Calculated properties

ZrTiCN (#160), spin-orbit: if heavy / r2SCAN meta-GGA / resistivity at 300 K of a square wire 8 nm wide in r2SCAN, with any correction for spin-orbit coupling 28.9 μΩ cm
Y3Ga5Si (#189), spin-orbit: if heavy / r2SCAN meta-GGA / resistivity at 300 K of a square wire 8 nm wide in r2SCAN, with any correction for spin-orbit coupling 42.6 μΩ cm
Sc3B3N (#164), spin-orbit: if heavy / r2SCAN meta-GGA / resistivity at 300 K of a square wire 8 nm wide in r2SCAN, with any correction for spin-orbit coupling 24.9 μΩ cm
TiGaSi (#63), spin-orbit: if heavy / r2SCAN meta-GGA / resistivity at 300 K of a square wire 8 nm wide in r2SCAN, with any correction for spin-orbit coupling 27.7 μΩ cm
Ni2Ge (Pnma), spin-orbit: if heavy / r2SCAN meta-GGA / resistivity at 300 K of a square wire 8 nm wide in r2SCAN, with any correction for spin-orbit coupling 33.3 μΩ cm
Y4AsSe3 (#123), spin-orbit: if heavy / r2SCAN meta-GGA / resistivity at 300 K of a square wire 8 nm wide in r2SCAN, with any correction for spin-orbit coupling 38.4 μΩ cm
Mg2Cu (#70), spin-orbit: if heavy / r2SCAN meta-GGA / resistivity at 300 K of a square wire 8 nm wide in r2SCAN, with any correction for spin-orbit coupling 18.4 μΩ cm
Rh3Zn2Al (#65) / r2SCAN meta-GGA / resistivity at 300 K of a square wire 8 nm wide in r2SCAN, with any correction for spin-orbit coupling 15.8 μΩ cm / Drude lifetime of the electrons at 300 K in r2SCAN, with any correction for spin-orbit coupling 31.2 fs / phonon-limited resistivity at 77 K by Ziman's formula 0.62 μΩ cm / plasma energy in r2SCAN, with any correction for spin-orbit coupling 6.16 eV / ratio of the highest to the lowest resistivity by direction in r2SCAN, with any correction for spin-orbit coupling 1.11 / phonon-limited resistivity at 300 K along the best direction in r2SCAN, with any correction for spin-orbit coupling 3.88 μΩ cm
ScGe (#62), spin-orbit: if heavy / r2SCAN meta-GGA / resistivity at 300 K of a square wire 8 nm wide in r2SCAN, with any correction for spin-orbit coupling 15.4 μΩ cm
Ca2N (#166), spin-orbit: if heavy / r2SCAN meta-GGA / resistivity at 300 K of a square wire 8 nm wide in r2SCAN, with any correction for spin-orbit coupling 26.2 μΩ cm
CaY2Se3 (#164) / r2SCAN meta-GGA / resistivity at 300 K of a square wire 8 nm wide in r2SCAN, with any correction for spin-orbit coupling 72.9 μΩ cm / Drude lifetime of the electrons at 300 K in r2SCAN, with any correction for spin-orbit coupling 7.1 fs / phonon-limited resistivity at 77 K by Ziman's formula 13.90 μΩ cm / plasma energy in r2SCAN, with any correction for spin-orbit coupling 3.10 eV / rise of the phonon-limited resistivity with temperature at 300 K in r2SCAN, with any correction for spin-orbit coupling 0.349 % per K / ratio of the highest to the lowest resistivity by direction in r2SCAN, with any correction for spin-orbit coupling 6.29
TiSiSe (#129), spin-orbit: if heavy / r2SCAN meta-GGA / resistivity at 300 K of a square wire 8 nm wide in r2SCAN, with any correction for spin-orbit coupling 47.2 μΩ cm
LiPdBe2 (#225), spin-orbit: if heavy / r2SCAN meta-GGA / resistivity at 300 K of a square wire 8 nm wide in r2SCAN, with any correction for spin-orbit coupling 19.8 μΩ cm
Mo2RuAl4B2 (#47) / r2SCAN meta-GGA / resistivity at 300 K of a square wire 8 nm wide in r2SCAN, with any correction for spin-orbit coupling 17.2 μΩ cm / Drude lifetime of the electrons at 300 K in r2SCAN, with any correction for spin-orbit coupling 21.0 fs / phonon-limited resistivity at 77 K by Ziman's formula in r2SCAN, with any correction for spin-orbit coupling 1.49 μΩ cm / plasma energy in r2SCAN, with any correction for spin-orbit coupling 3.79 eV / rise of the phonon-limited resistivity with temperature at 300 K in r2SCAN, with any correction for spin-orbit coupling 0.422 % per K / ratio of the highest to the lowest resistivity by direction 350.35
TiGeSi (#43), spin-orbit: if heavy / r2SCAN meta-GGA / resistivity at 300 K of a square wire 8 nm wide in r2SCAN, with any correction for spin-orbit coupling 25.7 μΩ cm
ScAl2C2 (P-3m1), spin-orbit: if heavy / r2SCAN meta-GGA / resistivity at 300 K of a square wire 8 nm wide in r2SCAN, with any correction for spin-orbit coupling 22.1 μΩ cm